First-principles data

| compound | symmetry | system | method | calculated E_gap [eV] |
|---|---|---|---|---|
| WIr3 | No. 221 | (111) surface, 8.9 Å thick layer | r²SCAN | 0.00 |
| Ta4WCr | No. 123 | (110) surface, 6.7 Å thick layer | HSE06 | 0.00 |
| Ga2PSb | Pmn21 | - | PBEsol+D3(BJ) | 0.00 |
| K2Pb2AsSb | No. 156 | (11-20) surface, 4.4 Å thick layer | HISS | 1.15 |
| Pt4AuCu | No. 123 | (110) surface, 3.9 Å thick layer | HSE06 | 0.00 |
| Ir4InSe8 | No. 216 | (001) surface, 10.6 Å thick layer | HSE06 | 0.00 |
| Zr2TiIr2In3 | No. 38 | (010) surface, 6.4 Å thick layer | LDA | 0.00 |
| Ti5AlPb2 | I4/mcm | - | HISS | 0.00 |